DFT results

At the r2SCAN, of the electrons alone, at long wavelengths level, Al<sub>2</sub>Ti<sub>3</sub>Si<sub>2</sub>O<sub>13</sub> [#149] shows an optical anisotropy Δn of 0.220 and an optical refractive index of 2.004.
According to r2SCAN+rVV10, a (112) slab of Ba<sub>2</sub>SnSbO<sub>6</sub> [#123] has a surface energy per unit area of 0.8 J/m².
At the r2SCAN+DMFT at 600 K, paramagnetic level, rubidium osmium oxide (RbOsO4) [#88] (double counting: following, kelvin: 600) shows a DMFT spectral gap in the paramagnetic state of 0.0 eV, a largest long-time local moment (z component, paramagnetic DMFT) of 0.62 Bohr magnetons and a largest instantaneous local magnetic moment along one axis from DMFT of 1.69 Bohr magnetons.
According to DFT (r2SCAN), GeAsTe [#52] has a formation enthalpy of -0.1 eV per atom.
At the DFT (r2SCAN) level, Mn2OsN [P-6m2] shows a calculated band gap of 0.0 eV.
At the hybrid DFT (HSE06) level, Ni2Te3O8 [C2/c] shows a calculated band gap of 4.3 eV.
According to DFT (PBEsol), Rh<sub>5</sub>SnSi<sub>2</sub> [#140] has an atomic volume of 14 Å³ per atom.
According to DFT (r2SCAN), AgAu<sub>2</sub>Ge<sub>2</sub>Si<sub>3</sub>P<sub>6</sub> [#121] has a formation enthalpy of -0.2 eV per atom.
According to DFT (r2SCAN), barium tetraborate [#18] has a K<sub>0</sub> of 165 GPa.
At the DFT (r2SCAN) level, Cu<sub>3</sub>MoO<sub>6</sub> [#205] shows a total magnetic moment per atom of 0.0 Bohr magnetons per atom.
According to DFT (r2SCAN), a (103) slab of Sr<sub>7</sub>Bi<sub>2</sub>F<sub>10</sub> [#139] has a work function φ of 2.4 eV.
At the r2SCAN+rVV10 level, KW3Te3 [P63/m] shows an atomic volume of 27 Å³ per atom.
According to hybrid DFT (HSE06), Cs<sub>6</sub>RbNaPb<sub>8</sub> [#205] has a calculated direct band gap of 1.31 eV and a calculated electronic band gap E<sub>g</sub> with SOC included of 1.04 eV.
At the r2SCAN+rVV10 level, La<sub>3</sub>Bi<sub>2</sub>Te<sub>3</sub> [#139] shows a ρ of 7.42 g/cm³, an energy relative to competing phases of 13 meV atom⁻¹, an E<sub>coh</sub> per atom of 4.71 eV per atom and an electronic density of states at the Fermi level N(E<sub>F</sub>) of 0.20 per eV per atom.
According to DFT (r2SCAN), Ba<sub>4</sub>CaSb<sub>3</sub>O<sub>12</sub> [#229] has a minimum plasma energy over polarizations of 2.09 eV, a second-largest principal plasma energy ħω_p as a fraction of the largest of 1, an integrated solar absorptance A<sub>sol</sub> of an optically flat surface of 83 %, a luminous transmittance in daylight (200 nm film) of 65 %, a −ε<sub>1</sub>/ε<sub>2</sub> at 555 nm of 0.00 and a reflectivity at 555 nm of 9 %.
According to r2SCAN+rVV10, a (111) slab of BaSrSi [#216] has a surface energy per unit area of 0.5 J/m².